When the reaction Si-O + H2 → Si-H + H-O of one molecule with one Si-O bond in a-SiOₓ (x = 1.75, Si40O70 model) (a single 1.63 Å bond, picked for its low product energy, between the attacked Si (bound to 4 O) and the leaving O (bound to 2 Si, bond angle 139°)) is calculated with r²SCAN on r²SCAN+rVV10 geometries (remark: not checked against measurements; the glass is a bond-switching model), the energy of the molecule beside the bond before it reacts (relative to the free gas and the empty glass) is -0.02 eV.